Simulation summary

formula  case  functional  remark  result
Ge(100)-(2×1) with each dimer carrying OH on one atom and H on the other, OH always on the same side of the row  reaction O-H* + Sn(NMe2)4 → O-Sn(NMe2)3* + HNMe2 (first ligand exchange), 1.28 nm² cell  HSE06-D3(BJ)//r²SCAN+rVV10  not checked against measurements  E_ads of the unreacted molecule (negative = bound) -1.19 eV; energy of reaction between isolated reactants and isolated products -1.19 eV; energy of reaction from isolated reactants to isolated products, at the best site identified -1.29 eV; reaction energy to the adsorbed product state, referenced to the separated reactants, before desorption -1.50 eV; energy required to desorb the gaseous product 0.31 eV
α-cristobalite SiO₂(101) at a hydroxyl coverage of 4.9 nm⁻² (one OH per silanol Si)  reaction Y-O-H* + Ti(OMe)4 → Y-O-Ti(OMe)3* + MeOH (next cycle's ligand exchange; following O-H* + YCp3 → O-Y(C5H5)2* + CpH and then O-Y(C5H5)2* + H2O → O-Y(C5H5)(OH)* + CpH and then O-Y(C5H5)(OH)* + H2O → O-Y(OH)2* + CpH; the grafted Y is bonded to three O and one OH of the surface), 1.63 nm² cell  RPBE//r²SCAN+rVV10  not checked against measurements; a surface group had already gained or lost an atom, unlike in the equation; the reference surface relaxed to a lower form; the starting fragment isn't quite the equation's  binding energy of the reactant to the surface (negative if bound) -0.47 eV; E(separated products) − E(separated reactants) -0.19 eV; energy of reaction ΔE_r at the most favourable site studied (reactants and products both separated) -0.26 eV; ΔE_rxn from separated reactants to products still adsorbed on the surface -0.17 eV; ΔE_des (gaseous product) -0.02 eV